rev-vdW-DF2//r2SCAN+rVV10 run on clean monoclinic HfO2(-111), reaction AlMe2Cl → AlMeCl* + Me* (dissociative adsorption), periodic cell with a 1.31 nm² cross section (remark: r2SCAN+rVV10 missed its lab check on barriers; a higher saddle may lie on the way; other bonds change too) finished: activation barrier (from the adsorbed state) = 0.70 eV, transition-state energy (relative to the separated reactants) = -1.88 eV, reverse barrier = 0.10 eV
PBEsol + Landauer transport run on hcp Ru(0001) / AlNi-terminated Cmmm Ni5Al3(001) junction, stack order bottom → top, 15:4 coincidence-lattice match, strained by at most 2.7%, twist angle 14° between consecutive crystals' close-packed rows (remark: the same calculation in r2SCAN missed its lab check on sharp joins of pure metals; an idealized interface) finished: specific resistance = 1.92 fΩ m², mean electron reflection probability (incident from the lower Ru) = 79.8 %, mean electron reflection probability (incident from the upper Ni5Al3) = 49.6 %, Landauer conductance per area = 0.3365 ×10¹⁵ S/m²